DFT results

MgPd2 (I4/mmm), (110) surface / r²SCAN / vacuum work function 4.3 eV
Ti6IrGa (Pm-3), (312) facet / PBEsol / vacuum work function 3.7 eV